Simulation summary

Within HISS, Ta on Si's site in zinc-blende SiGe (F-43m) (an ordered alloy, net spin 1 μB at charge 0 and 2 μB at charge -1) (remark: such values missed their lab check) is found to have a Franck–Condon shift d_FC in charge state 0, from the geometry of charge state -1 of 0.03 eV, a Huang–Rhys S of the final charge state 0 after a vertical transition at the geometry of charge state -1 of 1.6, an effective vibrational quantum ħΩ at charge 0 along the generalized coordinate Q between charge states 0 and -1 of 21 meV, a Franck–Condon shift d_FC in charge state -1, from the geometry of charge state 0 of 0.03 eV, a Huang–Rhys S of the final charge state -1 after a vertical transition at the geometry of charge state 0 of 1.6 and an effective vibrational quantum ħΩ at charge -1 along the generalized coordinate Q between charge states 0 and -1 of 21 meV.

Within DFT-HSE06, O vacancy decorated with 2 H atoms near the amorphous Al2O3/amorphous InGa3Zn2O8 interface (d_int = 2.6 Å (in a-InGa3Zn2O8, from interface #1)) (remark: one site in one model; the glass itself may hold the carrier; the passivant doesn't stay bonded at the defect; includes a wider rearrangement of the stack; an unsure charge correction; its depth differs with its charge; this method missed its lab check) is found to have a thermodynamic charge-state transition energy (+4/+2) measured from the valence band top of amorphous InGa3Zn2O8 of 2.40 eV.

The reaction Si2H6 → SiH3* + SiH3* (dissociative adsorption) on clean Mo(110) (cell cross-section 1.12 nm² parallel to the surface) was studied in r2SCAN+rVV10, where its ZPE correction to the adsorption energy of the unreacted adsorbed state equals -0.08 eV and its zero-point vibrational energy (ZPVE) correction to the reaction energy of the product relative to the separated reactants equals -0.12 eV.

An O atom (bonded to 3 In and 1 Zn; 3.36 Å from the defect) at an O vacancy (charge +2; the missing O was bonded to 3 In and 1 Zn; nearest metals Zn at 1.9 Å, In at 2.1 Å, In at 2.4 Å, In at 2.9 Å and In at 3.3 Å) in amorphous In-Zn oxide (In:Zn = 2:1) was studied in LAK on r2SCAN geometries (remark: such values missed their lab check; a learned potential made the glass; includes a lasting rearrangement of the glass), where its NQCC C_Q for ¹⁷O equals 2.34 MHz.

C on N's site in ScAl7N8 (Cm) (an ordered alloy, on the 4b site with 3 Al + 1 Sc neighbours at a mean 1.91 Å) was studied in DD-RSH-CAM (remark: this method missed its lab check on levels), where its E_ZPL (hole capture, initial charge -1) equals 3.02 eV, its relaxation energy for hole capture in charge state -1 equals 0.80 eV, its mean phonon energy of the q → q + 1 hole-capture transition with q = -1 equals 71 meV, its Huang–Rhys factor S (lower bound, hole capture, q = -1) equals 11.3, its classical activation barrier to radiationless hole capture at a centre of charge -1 equals 1.53 eV and its PL band maximum ħω_max for radiative capture of a VBM hole in charge state -1 equals 2.21 eV.

Within transition-state theory on rev-vdW-DF2//r2SCAN+rVV10 (no better than guessing on published processes), the initial uptake of MoO2Cl2 after the inhibitor butanal (100 Pa; a layer with a one-molecule gap in each cell wherever it stays) on bare W(110) versus amorphous HfO2 with 6.7 OH per nm² (precursor at 10 Pa) (remark: this method missed its lab check on sticking probabilities; first steps on ideal surfaces, not a film's selectivity; one patch of a glass that a learned potential made; this approach missed its lab check on selectivity; uptake on HfO2 is rough; uptake on W(110) may be too high) is found to have a log10(R_W(110)/R_HfO2) for uptake at 250 °C of 0.0, a log10(R_W(110)/R_HfO2) for uptake at 400 °C of 0.1 and a log10(R_W(110)/R_HfO2) for uptake at 550 °C of 0.4.

the gas-phase ion-pair formation e⁻ + InMe(AsH3) → InMe⁻ + AsH3⁺ + e⁻ was studied in ωB97M-V//ωB97X-D3(BJ) (remark: not checked against measurements), where its thermochemical threshold at 0 K equals 9.72 eV.

Within r2SCAN+rVV10, the reaction Si-O + HF → Si-F + H-O of one molecule with one Si-O bond in borosilicate glass with four B to 15 Si (modelled as Si30B8O72) (at one 1.62 Å bond picked for a low transition state, with the attacked Si bonded to 4 O, and the leaving O to 2 Si at an angle of 130° to the bond, at the transition state) (remark: the glass is a bond-switching model; the attacked bond doesn't fully break) is found to have an imaginary frequency ν‡ with the rest of the glass network frozen of 442 cm⁻¹, a Si(attacked)–O(leaving) distance of 1.74 Å, a Si–F distance (attacked atom to the molecule's F) of 2.01 Å, a distance of the transferred hydrogen atom from the molecule's fluorine atom of 1.30 Å and an interatomic distance between the departing O and the migrating H of 1.10 Å.